Simulation summary

When triclinic Hf₅Ti₁₇Sb₂O₄₈ (P1, No. 1) is calculated with HSE06 hybrid DFT, the magnetization M is 0.0 Bohr magnetons per atom.